DFT results

compound  method  highest longitudinal-optic (LO) polar mode frequency [cm⁻¹]
skutterudite Ge₃Ir₂S₃  r²SCAN  386
imiterite (Ag₂HgS₂)  r²SCAN  344